When GaAlAsP (Cm) is calculated with GFN1-xTB (tight binding), the mixing energy relative to GaAlAs₂ and GaAlP₂ in the Cm structure is -25.68 meV/atom.